Q: What does r2SCAN+rVV10 give for a Cl atom (bonded to Ti, and to Ti of the surface; one of 4 alike) of intact adsorbed TiCl4 on clean TiN(100) (0.86 nm⁻² coverage)?
A: The bond length d(Cl-Ti) is 2.38 angstrom, the Cl–Ti(surf) bond length is 2.50 angstrom and the height along the surface normal, measured from the adsorbate-free slab's topmost heavy atom is 2.5 angstrom.

Q: What does r2SCAN+rVV10 give for a Cl atom (in Cl2Ti; bonded to Ti, and to 3 Mo of the surface) of the adsorbed product of the step TiCl3* → TiCl2* + Cl* (earlier: TiCl4 dissociates at its bond to Cl) on bare (110)-oriented molybdenum surface (0.89 nm⁻² coverage) (remark: the product may have lower forms)?
A: The bond length d(Cl-Ti) is 2.39 angstrom, the shortest Cl–Mo bond length to the surface is 2.63 angstrom, the longest Cl–Mo bond length to the surface is 2.84 angstrom and the height along the surface normal, measured from the adsorbate-free slab's topmost heavy atom is 2.2 angstrom.